Relaxed structures from a DFT study of In on Ga's site at the threading edge (a-type) dislocation in GaN (P63mc)

They can include metastable forms and reference structures, such as a clean host or a free molecule. Learned potentials proposed many of the starting structures, and made any amorphous part.

The defect in the dipole's cell (Ga339InN340), relaxed in r2SCAN:
680
Lattice="27.1075 0 -0.0001 1.6682 27.6389 -0.0003 0 0 10.3674" pbc="T T T"
Ga 19.443 0.198 0.004
Ga 22.798 0.197 0
Ga 16.045 0.353 0.005
Ga 26.201 0.352 0
Ga 2.505 0.536 0.001
Ga 12.654 0.539 0.003
Ga 5.906 0.695 0.001
Ga 9.268 0.699 0.002
Ga 21.128 2.902 -0.001
Ga 17.811 2.958 -0.001
Ga 14.453 3.11 -0.001
Ga 7.595 3.467 0
Ga 18.174 14.07 0
Ga 19.726 16.762 0.001
Ga 16.777 17.058 0.003
Ga 13.777 17.256 0.004
Ga 10.728 17.384 0.001
Ga 18.464 19.79 0.021
Ga 15.432 19.985 0.01
Ga 12.338 20.116 0.004
Ga 9.205 20.176 0.001
Ga 24.835 22.468 0.001
Ga 17.364 22.641 0.013
Ga 28.164 22.69 -0.001
Ga 14.103 22.803 0.005
Ga 7.604 22.91 -0.001
Ga 10.853 22.897 0.002
Ga 22.8 25.058 0.012
Ga 19.294 25.246 0.01
Ga 26.253 25.247 0.002
Ga 2.555 25.439 -0.001
Ga 15.912 25.415 0.005
Ga 5.921 25.584 -0.001
Ga 9.245 25.634 0.001
Ga 12.562 25.573 0.003
Ga 21.32 19.259 0.102
Ga 20.534 22.539 0.091
N 21.16 8.383 1.946
N 24.297 8.406 1.945
N 18.032 8.451 1.947
N 27.41 8.527 1.944
N 14.945 8.602 1.946
N 3.338 8.748 1.937
N 11.933 8.818 1.935
N 6.163 9.156 1.891
N 9.12 9.203 1.885
N 19.645 11.197 1.939
N 22.709 11.161 1.936
N 25.764 11.253 1.935
N 16.617 11.356 1.942
N 1.658 11.472 1.935
N 13.627 11.566 1.939
N 4.59 11.787 1.922
N 10.694 11.841 1.922
N 7.636 11.935 1.917
N 21.185 13.929 1.926
N 24.219 13.964 1.922
N 18.191 14.103 1.938
N 27.202 14.198 1.93
N 15.211 14.326 1.941
N 3.06 14.475 1.931
N 12.233 14.544 1.936
N 6.1 14.639 1.93
N 9.184 14.66 1.932
N 22.7 16.627 1.895
N 19.749 16.826 1.93
N 25.656 16.903 1.921
N 16.79 17.086 1.944
N 1.513 17.19 1.931
N 13.789 17.277 1.944
N 4.555 17.358 1.936
N 7.643 17.426 1.939
N 10.735 17.397 1.942
N 24.06 19.545 1.879
N 21.344 19.559 1.923
N 18.46 19.823 1.95
N 26.981 19.897 1.925
N 2.937 20.063 1.937
N 12.339 20.122 1.949
N 6.061 20.158 1.944
N 9.206 20.178 1.947
N 24.819 22.481 1.938
N 19.439 0.168 1.972
N 22.791 0.168 1.969
N 16.052 0.315 1.969
N 26.199 0.319 1.964
N 2.503 0.501 1.964
N 12.659 0.505 1.968
N 5.905 0.672 1.97
N 9.269 0.677 1.972
N 17.811 2.934 1.964
N 21.125 2.881 1.962
N 24.446 2.92 1.962
N 0.715 3.057 1.962
N 14.454 3.08 1.964
N 4.132 3.251 1.968
N 11.051 3.279 1.969
N 7.595 3.456 1.982
N 19.514 5.633 1.957
N 22.768 5.619 1.956
N 16.249 5.724 1.959
N 26.043 5.685 1.957
N 2.263 5.84 1.961
N 12.938 5.892 1.962
N 5.679 6.112 1.974
N 9.528 6.167 1.972
N 15.432 20 1.951
N 20.775 22.409 1.972
N 17.404 22.616 1.97
N 28.152 22.671 1.954
N 4.341 22.823 1.952
N 14.11 22.789 1.962
N 7.604 22.897 1.955
N 10.854 22.886 1.958
N 22.776 25.026 1.983
N 19.316 25.188 1.975
N 26.256 25.224 1.966
N 2.556 25.407 1.959
N 15.92 25.382 1.968
N 5.921 25.561 1.961
N 9.246 25.614 1.964
N 12.566 25.55 1.966
In 22.894 21.341 2.485
Ga 19.459 2.024 2.593
Ga 22.79 2.022 2.592
Ga 16.101 2.159 2.594
Ga 26.163 2.155 2.593
Ga 2.46 2.337 2.595
Ga 12.712 2.349 2.596
Ga 5.892 2.528 2.599
Ga 9.295 2.537 2.599
Ga 21.137 4.725 2.591
Ga 17.86 4.779 2.591
Ga 24.418 4.762 2.59
Ga 0.634 4.89 2.592
Ga 14.552 4.919 2.591
Ga 4.024 5.084 2.598
Ga 11.169 5.119 2.595
Ga 7.582 5.319 2.635
Ga 19.576 7.474 2.592
Ga 22.737 7.459 2.591
Ga 25.894 7.523 2.591
Ga 16.436 7.564 2.593
Ga 1.908 7.662 2.593
Ga 13.344 7.715 2.593
Ga 4.935 7.876 2.594
Ga 10.344 7.923 2.592
Ga 21.168 10.216 2.59
Ga 24.264 10.24 2.589
Ga 18.086 10.287 2.592
Ga 15.051 10.445 2.592
Ga 27.332 10.364 2.589
Ga 3.23 10.587 2.587
Ga 12.061 10.657 2.587
Ga 6.147 10.951 2.587
Ga 9.145 10.988 2.586
Ga 19.646 13.021 2.59
Ga 22.714 12.982 2.585
Ga 25.773 13.079 2.584
Ga 16.635 13.194 2.591
Ga 1.658 13.312 2.583
Ga 13.652 13.409 2.589
Ga 4.621 13.6 2.587
Ga 10.679 13.65 2.59
Ga 7.646 13.732 2.588
Ga 21.182 15.732 2.584
Ga 24.25 15.773 2.574
Ga 18.195 15.934 2.589
Ga 27.217 16.034 2.579
Ga 15.228 16.169 2.592
Ga 3.078 16.304 2.585
Ga 12.229 16.369 2.592
Ga 6.113 16.457 2.589
Ga 9.181 16.477 2.591
Ga 22.722 18.403 2.551
Ga 19.826 18.653 2.591
Ga 25.6 18.741 2.57
Ga 16.884 18.926 2.599
Ga 1.45 19.028 2.581
Ga 13.848 19.11 2.595
Ga 4.52 19.187 2.587
Ga 10.757 19.225 2.592
Ga 7.636 19.253 2.589
Ga 19.002 21.601 2.588
Ga 26.537 21.692 2.57
Ga 15.695 21.82 2.591
Ga 2.734 21.883 2.58
Ga 5.99 21.986 2.586
Ga 9.224 22.009 2.589
Ga 12.451 21.952 2.591
Ga 20.997 24.244 2.597
Ga 24.591 24.275 2.589
Ga 17.561 24.449 2.597
Ga 28.008 24.494 2.584
Ga 14.2 24.624 2.593
Ga 4.271 24.654 2.587
Ga 7.592 24.733 2.59
Ga 10.889 24.723 2.592
Ga 22.784 26.908 2.595
Ga 19.38 27.037 2.595
Ga 26.199 27.055 2.593
Ga 2.504 27.238 2.591
Ga 15.98 27.223 2.595
Ga 5.902 27.401 2.592
Ga 12.598 27.396 2.594
Ga 9.254 27.461 2.593
Ga 7.654 8.447 2.717
N 21.137 4.739 4.549
N 17.863 4.793 4.55
N 24.417 4.78 4.548
N 0.629 4.914 4.55
N 19.578 7.473 4.539
N 22.735 7.46 4.538
N 25.888 7.523 4.536
N 16.445 7.558 4.537
N 1.892 7.655 4.532
N 13.367 7.701 4.532
N 4.905 7.852 4.523
N 10.384 7.894 4.52
N 7.661 8.153 4.511
N 21.167 10.208 4.532
N 24.267 10.231 4.53
N 18.081 10.274 4.533
N 27.34 10.349 4.529
N 15.046 10.424 4.533
N 3.242 10.568 4.526
N 12.055 10.636 4.527
N 6.166 10.906 4.505
N 9.134 10.946 4.502
N 19.637 13.006 4.526
N 22.716 12.97 4.522
N 25.786 13.063 4.521
N 16.62 13.17 4.531
N 1.676 13.291 4.524
N 13.638 13.385 4.532
N 4.64 13.575 4.52
N 10.666 13.627 4.522
N 7.649 13.711 4.517
N 21.176 15.717 4.512
N 24.257 15.757 4.503
N 18.175 15.905 4.525
N 27.226 16.017 4.518
N 15.216 16.146 4.536
N 3.092 16.283 4.525
N 6.12 16.442 4.527
N 12.219 16.351 4.533
N 9.178 16.463 4.529
N 22.704 18.395 4.464
N 19.785 18.605 4.509
N 25.587 18.726 4.504
N 16.883 18.907 4.542
N 1.449 19.008 4.526
N 13.847 19.096 4.542
N 4.522 19.178 4.533
N 7.637 19.247 4.536
N 10.756 19.217 4.539
N 26.549 21.702 4.541
N 2.735 21.891 4.542
N 5.99 21.994 4.544
N 9.225 22.015 4.547
N 19.458 2.045 4.558
N 22.791 2.045 4.556
N 16.101 2.184 4.556
N 26.163 2.185 4.554
N 2.461 2.372 4.558
N 12.712 2.377 4.56
N 5.895 2.552 4.568
N 9.294 2.559 4.569
N 14.559 4.936 4.551
N 4.021 5.112 4.56
N 11.176 5.142 4.559
N 7.59 5.33 4.593
N 23.22 21.335 4.637
N 18.987 21.605 4.553
N 15.699 21.822 4.555
N 12.455 21.956 4.55
N 21 24.247 4.566
N 24.566 24.313 4.564
N 17.564 24.47 4.565
N 28.004 24.527 4.55
N 14.202 24.643 4.558
N 4.272 24.679 4.551
N 10.89 24.739 4.554
N 7.594 24.751 4.552
N 22.778 26.928 4.568
N 19.38 27.062 4.561
N 26.197 27.085 4.559
N 2.506 27.274 4.555
N 15.98 27.251 4.56
N 5.905 27.43 4.558
N 12.597 27.42 4.56
N 9.256 27.483 4.559
Ga 24.009 19.627 5.126
Ga 24.744 22.446 5.148
Ga 19.441 0.196 5.188
Ga 22.796 0.195 5.185
Ga 16.048 0.348 5.189
Ga 26.199 0.349 5.184
Ga 2.504 0.535 5.184
Ga 12.655 0.538 5.187
Ga 5.905 0.694 5.184
Ga 9.268 0.699 5.186
Ga 21.127 2.901 5.182
Ga 24.449 2.944 5.182
Ga 17.811 2.957 5.183
Ga 0.714 3.087 5.182
Ga 14.454 3.108 5.183
Ga 4.132 3.285 5.182
Ga 11.05 3.312 5.182
Ga 7.595 3.467 5.184
Ga 19.516 5.643 5.18
Ga 22.768 5.63 5.179
Ga 16.254 5.734 5.178
Ga 26.04 5.699 5.178
Ga 2.256 5.854 5.174
Ga 12.945 5.902 5.172
Ga 5.68 6.136 5.171
Ga 9.522 6.198 5.168
Ga 18.034 8.443 5.182
Ga 21.16 8.379 5.181
Ga 24.296 8.403 5.18
Ga 27.407 8.518 5.18
Ga 14.95 8.586 5.181
Ga 3.332 8.729 5.18
Ga 11.944 8.795 5.179
Ga 6.199 9.1 5.162
Ga 9.095 9.148 5.157
Ga 19.641 11.184 5.182
Ga 22.712 11.151 5.18
Ga 25.774 11.242 5.179
Ga 16.608 11.334 5.182
Ga 1.67 11.455 5.177
Ga 13.618 11.541 5.18
Ga 4.612 11.759 5.174
Ga 10.676 11.813 5.175
Ga 7.639 11.91 5.173
Ga 21.185 13.915 5.18
Ga 24.231 13.954 5.175
Ga 18.176 14.075 5.182
Ga 27.217 14.185 5.173
Ga 15.196 14.3 5.182
Ga 3.079 14.454 5.176
Ga 12.217 14.521 5.182
Ga 6.109 14.623 5.178
Ga 9.178 14.644 5.18
Ga 22.714 16.628 5.172
Ga 19.731 16.776 5.185
Ga 25.655 16.905 5.162
Ga 16.779 17.059 5.188
Ga 1.52 17.171 5.174
Ga 4.559 17.346 5.179
Ga 13.778 17.256 5.187
Ga 7.642 17.416 5.182
Ga 10.728 17.384 5.185
Ga 18.468 19.794 5.205
Ga 26.954 19.883 5.168
Ga 15.435 19.985 5.193
Ga 2.924 20.057 5.177
Ga 12.339 20.116 5.188
Ga 6.056 20.156 5.181
Ga 9.204 20.176 5.184
Ga 17.381 22.636 5.2
Ga 28.139 22.686 5.164
Ga 4.335 22.838 5.178
Ga 14.107 22.802 5.188
Ga 7.602 22.909 5.182
Ga 10.853 22.896 5.185
Ga 22.791 25.054 5.197
Ga 19.305 25.23 5.205
Ga 26.246 25.239 5.184
Ga 2.552 25.436 5.182
Ga 15.915 25.413 5.191
Ga 5.919 25.583 5.183
Ga 9.245 25.633 5.185
Ga 12.563 25.572 5.186
Ga 21.325 19.311 5.316
Ga 20.594 22.502 5.321
N 26.198 0.316 7.148
N 2.504 0.502 7.148
N 17.811 2.935 7.148
N 21.126 2.882 7.146
N 24.446 2.918 7.146
N 0.714 3.056 7.146
N 14.452 3.084 7.148
N 19.514 5.634 7.14
N 22.768 5.619 7.139
N 16.249 5.725 7.142
N 26.043 5.685 7.141
N 2.262 5.84 7.145
N 12.937 5.893 7.146
N 21.16 8.383 7.13
N 24.297 8.407 7.129
N 18.033 8.451 7.131
N 27.41 8.527 7.127
N 14.944 8.602 7.129
N 3.338 8.747 7.12
N 11.932 8.818 7.118
N 6.163 9.156 7.075
N 9.119 9.203 7.069
N 19.645 11.199 7.123
N 22.709 11.163 7.119
N 25.764 11.254 7.118
N 16.616 11.353 7.125
N 1.658 11.472 7.118
N 13.626 11.565 7.122
N 4.59 11.786 7.106
N 10.693 11.841 7.105
N 7.636 11.934 7.101
N 21.188 13.935 7.11
N 24.218 13.969 7.106
N 18.186 14.097 7.12
N 27.202 14.197 7.112
N 15.209 14.325 7.125
N 3.06 14.474 7.114
N 12.231 14.543 7.12
N 6.1 14.639 7.114
N 9.183 14.659 7.116
N 22.707 16.653 7.087
N 19.733 16.811 7.112
N 25.657 16.899 7.096
N 16.784 17.083 7.129
N 1.514 17.187 7.115
N 13.785 17.275 7.128
N 4.555 17.358 7.119
N 7.642 17.425 7.123
N 10.733 17.396 7.125
N 21.305 19.539 7.126
N 24.079 19.562 7.064
N 18.435 19.827 7.135
N 26.991 19.893 7.107
N 15.419 20 7.134
N 2.942 20.063 7.12
N 12.334 20.123 7.133
N 6.063 20.158 7.127
N 9.204 20.178 7.13
N 24.875 22.466 7.126
N 28.185 22.683 7.123
N 4.35 22.826 7.133
N 14.095 22.792 7.144
N 7.606 22.899 7.138
N 10.85 22.887 7.141
N 26.252 25.212 7.149
N 2.558 25.41 7.143
N 5.921 25.562 7.144
N 9.245 25.615 7.147
N 12.563 25.553 7.149
N 19.438 0.171 7.155
N 22.789 0.164 7.153
N 16.045 0.325 7.152
N 12.656 0.509 7.152
N 5.905 0.673 7.154
N 9.268 0.679 7.155
N 4.132 3.251 7.151
N 11.05 3.28 7.152
N 7.594 3.457 7.165
N 5.679 6.112 7.157
N 9.528 6.167 7.156
N 20.594 22.462 7.166
N 17.358 22.62 7.154
N 22.77 25.015 7.17
N 19.298 25.218 7.164
N 15.913 25.388 7.152
Ga 22.688 18.449 7.735
Ga 25.628 18.715 7.75
Ga 19.46 2.025 7.777
Ga 22.789 2.019 7.775
Ga 16.098 2.165 7.777
Ga 26.161 2.153 7.776
Ga 2.46 2.338 7.779
Ga 12.711 2.351 7.779
Ga 5.892 2.528 7.782
Ga 9.294 2.538 7.782
Ga 21.137 4.726 7.775
Ga 17.861 4.78 7.775
Ga 24.418 4.761 7.774
Ga 0.633 4.89 7.775
Ga 14.551 4.921 7.775
Ga 4.024 5.084 7.781
Ga 11.169 5.12 7.779
Ga 7.582 5.319 7.818
Ga 19.576 7.474 7.775
Ga 22.737 7.459 7.775
Ga 25.894 7.523 7.775
Ga 16.436 7.564 7.776
Ga 1.908 7.662 7.776
Ga 13.343 7.715 7.777
Ga 4.935 7.876 7.778
Ga 10.344 7.923 7.775
Ga 21.169 10.217 7.774
Ga 24.264 10.241 7.772
Ga 18.086 10.288 7.776
Ga 15.05 10.444 7.775
Ga 27.331 10.364 7.773
Ga 3.23 10.587 7.77
Ga 12.06 10.656 7.771
Ga 6.147 10.951 7.771
Ga 9.145 10.987 7.769
Ga 19.647 13.024 7.772
Ga 22.714 12.985 7.768
Ga 25.771 13.081 7.767
Ga 16.632 13.19 7.774
Ga 1.658 13.311 7.767
Ga 13.651 13.407 7.773
Ga 4.621 13.6 7.771
Ga 10.678 13.649 7.773
Ga 7.646 13.732 7.772
Ga 21.184 15.744 7.761
Ga 24.246 15.78 7.757
Ga 18.186 15.925 7.771
Ga 27.219 16.03 7.762
Ga 15.223 16.167 7.775
Ga 3.08 16.302 7.769
Ga 12.226 16.368 7.776
Ga 6.113 16.456 7.772
Ga 9.18 16.476 7.774
Ga 19.805 18.645 7.76
Ga 16.871 18.926 7.78
Ga 1.463 19.022 7.766
Ga 13.841 19.109 7.778
Ga 4.525 19.186 7.77
Ga 10.754 19.224 7.776
Ga 7.637 19.252 7.773
Ga 18.972 21.617 7.759
Ga 26.635 21.696 7.758
Ga 15.677 21.822 7.771
Ga 2.756 21.885 7.764
Ga 5.995 21.987 7.769
Ga 9.223 22.009 7.773
Ga 12.445 21.952 7.774
Ga 20.973 24.214 7.776
Ga 24.581 24.279 7.776
Ga 17.557 24.451 7.771
Ga 28.014 24.499 7.769
Ga 14.196 24.626 7.776
Ga 4.274 24.656 7.771
Ga 7.593 24.734 7.773
Ga 10.887 24.723 7.775
Ga 22.777 26.9 7.776
Ga 19.373 27.049 7.776
Ga 26.197 27.05 7.774
Ga 2.505 27.24 7.775
Ga 15.978 27.227 7.778
Ga 5.902 27.403 7.776
Ga 12.597 27.397 7.778
Ga 9.254 27.462 7.777
Ga 7.654 8.447 7.901
Ga 23.618 21.217 7.863
N 22.723 18.385 9.647
N 19.459 2.046 9.742
N 22.791 2.045 9.74
N 16.1 2.187 9.741
N 26.164 2.187 9.737
N 2.462 2.373 9.742
N 12.712 2.378 9.744
N 21.137 4.739 9.733
N 17.863 4.793 9.734
N 24.417 4.78 9.732
N 0.629 4.914 9.733
N 14.559 4.937 9.735
N 4.021 5.112 9.743
N 11.175 5.143 9.743
N 19.578 7.473 9.723
N 22.735 7.46 9.722
N 25.888 7.522 9.72
N 16.445 7.558 9.721
N 1.893 7.654 9.715
N 13.366 7.701 9.716
N 4.906 7.852 9.707
N 10.384 7.894 9.703
N 7.662 8.152 9.694
N 21.167 10.208 9.715
N 24.268 10.231 9.714
N 18.081 10.274 9.717
N 27.341 10.347 9.712
N 15.046 10.424 9.717
N 3.243 10.566 9.71
N 12.055 10.636 9.711
N 6.167 10.905 9.689
N 9.134 10.946 9.686
N 19.636 13.004 9.709
N 22.717 12.969 9.705
N 25.789 13.06 9.704
N 16.618 13.168 9.715
N 1.68 13.288 9.708
N 13.637 13.385 9.715
N 4.641 13.574 9.703
N 10.666 13.626 9.705
N 7.65 13.71 9.7
N 21.176 15.714 9.692
N 24.266 15.751 9.687
N 18.169 15.899 9.71
N 27.236 16.008 9.701
N 15.215 16.146 9.719
N 3.096 16.281 9.708
N 6.122 16.441 9.71
N 12.218 16.35 9.717
N 9.179 16.462 9.713
N 19.77 18.59 9.693
N 25.624 18.7 9.676
N 16.88 18.907 9.726
N 1.464 19.005 9.709
N 13.846 19.096 9.726
N 4.528 19.177 9.716
N 7.639 19.246 9.72
N 10.756 19.217 9.723
N 23.418 21.294 9.732
N 26.603 21.7 9.72
N 15.691 21.822 9.741
N 2.749 21.892 9.726
N 5.995 21.994 9.728
N 9.226 22.015 9.731
N 12.453 21.956 9.735
N 24.577 24.319 9.74
N 17.56 24.473 9.747
N 28.011 24.527 9.735
N 14.2 24.644 9.742
N 4.275 24.68 9.734
N 10.89 24.739 9.738
N 7.595 24.752 9.736
N 19.378 27.073 9.747
N 26.2 27.089 9.74
N 2.507 27.276 9.738
N 15.979 27.254 9.744
N 5.906 27.431 9.741
N 12.597 27.42 9.744
N 9.256 27.483 9.743
N 5.895 2.552 9.752
N 9.294 2.559 9.752
N 7.59 5.33 9.777
N 18.965 21.609 9.753
N 20.991 24.262 9.756
N 22.779 26.928 9.75
Ga 6.199 9.1 10.345
Ga 9.095 9.148 10.341
Ga 22.72 16.612 10.347
Ga 24.45 2.945 10.365
Ga 0.714 3.088 10.365
Ga 4.133 3.285 10.366
Ga 11.049 3.313 10.366
Ga 19.516 5.643 10.364
Ga 22.768 5.63 10.363
Ga 16.254 5.734 10.361
Ga 26.04 5.699 10.361
Ga 2.256 5.854 10.358
Ga 12.945 5.902 10.356
Ga 5.68 6.136 10.355
Ga 9.522 6.198 10.351
Ga 18.034 8.443 10.365
Ga 21.16 8.379 10.365
Ga 24.297 8.403 10.364
Ga 27.408 8.517 10.364
Ga 14.95 8.585 10.365
Ga 3.333 8.728 10.364
Ga 11.944 8.795 10.363
Ga 19.64 11.183 10.366
Ga 22.713 11.15 10.363
Ga 25.775 11.239 10.363
Ga 16.607 11.332 10.366
Ga 1.671 11.452 10.361
Ga 13.618 11.541 10.363
Ga 4.613 11.758 10.358
Ga 10.676 11.812 10.359
Ga 7.639 11.91 10.357
Ga 21.185 13.912 10.362
Ga 24.234 13.949 10.359
Ga 27.221 14.179 10.358
Ga 15.196 14.3 10.366
Ga 3.08 14.452 10.36
Ga 12.216 14.521 10.366
Ga 6.11 14.623 10.362
Ga 9.178 14.644 10.363
Ga 25.669 16.89 10.356
Ga 1.526 17.168 10.359
Ga 4.562 17.345 10.364
Ga 7.643 17.416 10.366
Ga 24.058 19.563 10.352
Ga 26.971 19.876 10.357
Ga 2.933 20.057 10.363
Ga 6.059 20.156 10.366
Ga 4.343 22.839 10.364
